(100)-oriented YVGe surface in P4/nmm, #129, film thickness 7.7 Å
functional: PBEsol
surface formation energy: 1.73 J m-2

(100)-oriented NbRh$_2$Zn surface in I4/mmm, #139, film thickness 6.1 Å
functional: HSE06
remark: doubtful: it includes the strain energy of another functional's geometry
surface formation energy: 2.51 J m-2

(110)-oriented AuBi surface in Fm$\bar{3}$m, #225, film thickness 10.3 Å
functional: HISS+SOC
remark: doubtful: it includes the strain energy of another functional's geometry
surface formation energy: 0.52 J m-2

Cs$_2$SnCl$_6$ (cesium hexachlorostannate(IV)) in P$\bar{3}$m1, #164, (10$\bar{1}$0) face, film thickness 6.2 Å
functional: LDA
remark: doubtful: it includes the strain energy of another functional's geometry
surface formation energy: 0.17 J m-2

NiBi in Cmcm, (100) surface, 3.7 Å film
functional: LDA
remark: doubtful: it includes the strain energy of another functional's geometry
surface formation energy: 0.73 J m-2

(100)-oriented β-BFO surface, film thickness 11.1 Å
functional: HSE06
remark: not the ground state
surface formation energy: 0.64 J m-2

(010)-oriented Au$_2$Ag$_6$Sb surface in Immm, #71, film thickness 8.7 Å
functional: PBEsol
surface formation energy: 1.00 J m-2

(010)-oriented Ca$_2$Ga$_3$Al surface in Cm, #8, film thickness 9.0 Å
functional: r²SCAN
surface formation energy: 0.97 J m-2

Mg4ZrZn5 in P4/mmm, (110) surface, 4.5 Å film
functional: r²SCAN
surface formation energy: 0.96 J m-2

Au3Ag2In4 in P3m1, (11-20) surface, 9.0 Å film
functional: PET-OMAD-S (machine-learned potential)
surface formation energy: 0.74 J m-2

(11$\bar{2}$0)-oriented Mn$_2$Fe$_4$Ni surface in R$\bar{3}$m, #166, film thickness 6.0 Å
functional: MEAM (force field)
surface formation energy: 2.06 J m-2

(110)-oriented Ag$_3$Cu$_2$ surface in P4/mmm, #123, film thickness 8.0 Å
functional: EAM (force field)
surface formation energy: 1.04 J m-2

(101)-oriented Ba$_2$LaRh surface in P4/nmm, #129, film thickness 12.0 Å
functional: PET-MAD-S 1.6 (machine-learned potential)
surface formation energy: 0.52 J m-2

(101)-oriented La$_3$Zn$_2$ surface in I4/mmm, #139, film thickness 11.0 Å
functional: r2SCAN+rVV10
surface formation energy: 1.14 J m-2

(001)-oriented BaNiSi surface in Cmce, #64, film thickness 11.3 Å
functional: PBEsol
surface formation energy: 1.26 J m-2

LaSF (lanthanum fluoride sulfide) in P$\bar{6}$m2, #187, (11$\bar{2}$0) face, film thickness 16.4 Å
functional: r2SCAN+rVV10
remark: doubtful: it includes the strain energy of another functional's geometry
surface formation energy: 1.12 J m-2